Simulation summary

PtAg3Zn4, (110)-cut slab, about 8 Å thick, with Cu for the outermost Ag | GAM | density of states within about 0.2 eV of the Fermi level 0.309 states/eV per atom